Calculated properties

HSE06 ΔSCF on r2SCAN geometries gives a Ga atom (neighbours O at 1.84, 1.86 and 1.88 Å; H at 1.58 Å; nearest metal Ga at 3.22 Å; 1.58 Å from the defect) at an O vacancy holding one H (charge -1; as H on metal; the missing O was bonded to 2 In and 1 Ga; nearest metals Ga at 1.6 Å, In at 2.3 Å, Ga at 3.3 Å, In at 3.6 Å and In at 3.7 Å) in amorphous InGaZnO4 of low density (4.75 g/cm³) (remark: not checked against measurements; a learned potential made the glass; metals trap two of the electrons, and in HSE06 such forms are almost never as stable as charge +1; without the cell's charged background, about 0.2 eV higher per unit of positive charge) a Ga 2p core-level shift (CLS) from the mean Ga binding energy in the pristine film of -0.12 eV.
HSE06 ΔSCF on r2SCAN geometries gives a Ga atom (neighbours O at 1.82, 1.84 and 1.94 Å; H at 1.56 Å; nearest metal In at 3.05 Å; 1.56 Å from the defect) at interstitial H (charge -1; as H on metal; nearest metals Ga at 1.6 Å, Ga at 2.1 Å, Ga at 3.1 Å, In at 3.2 Å and In at 3.2 Å) in a-In–Ga–Zn–O with cation ratio In:Ga:Zn = 3:1:1 (remark: not checked against measurements; a learned potential made the glass; usually not the lowest form at this charge; without the cell's charged background, about 0.2 eV higher per unit of positive charge) a Ga 2p core-level shift (CLS) from the mean Ga binding energy in the pristine film of -0.78 eV.
r2SCAN ΔSCF gives a Ga atom (neighbours O at 1.80, 1.84, 1.85 and 1.88 Å; nearest metal In at 3.01 Å) in a-In–Ga–Zn–O with cation ratio In:Ga:Zn = 1:3:2 (quenched, defect-free, sample ID 5) (remark: not checked against measurements; a learned potential made the glass) a Ga 2p core-level shift (CLS) from the mean Ga binding energy in the pristine film of 0.06 eV.
r2SCAN ΔSCF predicts that a Ga atom (neighbours O at 1.79, 1.83, 1.88 and 1.90 Å; nearest metal Ga at 2.91 Å; 2.97 Å from the defect) at interstitial H (charge +1; as a hydroxyl; nearest metals Ga at 2.4 Å, Ga at 2.6 Å, In at 2.6 Å, Ga at 2.8 Å and Ga at 2.9 Å) in amorphous In-Ga-Zn oxide (In:Ga:Zn = 1:4:1) (remark: not checked against measurements; a learned potential made the glass; includes a lasting rearrangement of the glass; without the cell's charged background, about 0.2 eV higher per unit of positive charge) has a Ga 2p core-level shift (CLS) from the mean Ga binding energy in the pristine film of 0.45 eV.
LAK ΔSCF on r2SCAN geometries predicts that a Ga atom (neighbours O at 1.85, 1.94, 2.05 and 2.10 Å; H at 1.59 Å; nearest metal Zn at 3.14 Å; 1.59 Å from the defect) at interstitial H (charge -1; as H on metal; nearest metals Ga at 1.6 Å, Ga at 2.4 Å, Zn at 2.4 Å, Zn at 2.9 Å and In at 3.2 Å) in a-In–Ga–Zn–O with cation ratio In:Ga:Zn = 5:1:6 (remark: not checked against measurements; a learned potential made the glass; usually not the lowest form at this charge; without the cell's charged background, about 0.2 eV higher per unit of positive charge) has a Ga 2p core-level shift (CLS) from the mean Ga binding energy in the pristine film of -0.33 eV.
r2SCAN ΔSCF predicts that a N-on-Ga antisite defect in GaN (charge 0, atom: Ga with 4 N at 1.84 to 1.97 Å, 3.4 Å from the defect) (remark: such values missed their lab check, which had only other elements) has a Ga 2p BE shift vs. pristine crystal of -0.57 eV, an initial-state Ga 2p binding-energy shift with respect to the pristine crystal of -0.55 eV and a screening contribution to the Ga 2p binding-energy shift with respect to the pristine crystal of -0.02 eV.
r2SCAN ΔSCF predicts that the H interstitial complexed with a missing As atom in GaAs (charge +2, atom: Ga with 3 As at 2.39 to 2.40 Å, 2.9 Å from the defect) (remark: such values missed their lab check, which had only other elements; one k-point can split like atoms by about 0.3 eV) has a Ga 2p BE shift vs. pristine crystal of 0.99 eV, an initial-state Ga 2p binding-energy shift with respect to the pristine crystal of 1.02 eV and a screening contribution to the Ga 2p binding-energy shift with respect to the pristine crystal of -0.03 eV.
LAK ΔSCF on r2SCAN geometries gives a Ga atom (neighbours O at 1.81, 1.88 and 1.96 Å; H at 1.57 Å; nearest metal Zn at 2.79 Å; 1.57 Å from the defect) at an O vacancy holding two H (charge 0; as two H on metals; the missing O was bonded to 1 In, 1 Ga and 2 Zn; nearest metals In at 1.9 Å, Zn at 2.4 Å, Zn at 2.4 Å, Ga at 2.7 Å and Zn at 3.4 Å) in a-In–Ga–Zn–O with cation ratio In:Ga:Zn = 1:1:2 (remark: not checked against measurements; a learned potential made the glass; includes a lasting rearrangement of the glass) a Ga 2p core-level shift (CLS) from the mean Ga binding energy in the pristine film of 0.04 eV.
r2SCAN ΔSCF gives a Ga atom (with a share of the trapped electrons; neighbours O at 1.83, 1.88 and 1.98 Å; nearest metal Ga at 2.44 Å; 1.7 Å from the defect) at an O vacancy holding one H (charge -1; as H on metal; the missing O was bonded to 3 Ga; nearest metals Ga at 1.5 Å, Ga at 1.7 Å, Ga at 1.9 Å, Ga at 3.3 Å and Ga at 3.5 Å) in amorphous Ga-Zn oxide (Ga:Zn = 5:1) (remark: not checked against measurements; a learned potential made the glass; metals trap two of the electrons, and in HSE06 such forms are almost never as stable as charge +1; without the cell's charged background, about 0.2 eV higher per unit of positive charge) a Ga 2p core-level shift (CLS) from the mean Ga binding energy in the pristine film of -0.53 eV.
LAK ΔSCF on r2SCAN geometries gives a Ga atom (neighbours O at 1.79, 1.80, 1.93 and 1.96 Å; nearest metal Ga at 3.05 Å; 2.15 Å from the defect) at an O vacancy (charge +2; the missing O was bonded to 1 In and 2 Ga; nearest metals In at 1.9 Å, Ga at 2.0 Å, Ga at 2.1 Å, In at 3.3 Å and In at 3.4 Å) in amorphous In-Ga oxide (In:Ga = 1:2) (remark: not checked against measurements; a learned potential made the glass; includes a lasting rearrangement of the glass; without the cell's charged background, about 0.2 eV higher per unit of positive charge) a Ga 2p core-level shift (CLS) from the mean Ga binding energy in the pristine film of 0.33 eV.
HSE06 ΔSCF on r2SCAN geometries gives a Ga atom (neighbours O at 1.80, 1.82 and 1.84 Å; H at 1.71 Å; nearest metal Zn at 2.89 Å; 1.71 Å from the defect) at an O vacancy holding one H (charge +1; as H on metal; the missing O was bonded to 1 Ga and 2 Zn; nearest metals Zn at 1.9 Å, Ga at 1.9 Å, Zn at 2.3 Å, Zn at 3.5 Å and In at 3.6 Å) in a-In–Ga–Zn–O with cation ratio In:Ga:Zn = 1:1:4 (remark: not checked against measurements; a learned potential made the glass; without the cell's charged background, about 0.2 eV higher per unit of positive charge) a Ga 2p core-level shift (CLS) from the mean Ga binding energy in the pristine film of 0.11 eV.
HSE06 ΔSCF gives a Ga atom (bonded to 5 O at 1.86 to 2.00 Å; 5.9 Å into the amorphous InGaZn4O7 from the interface) in a stack of amorphous HfO2 on an amorphous InGaZn4O7 substrate (remark: atoms' shifts narrowly missed their lab check; one small model of the interface) a Ga 2p chemical shift from the average binding energy in the bulk-like region of the amorphous InGaZn4O7 of 0.00 eV.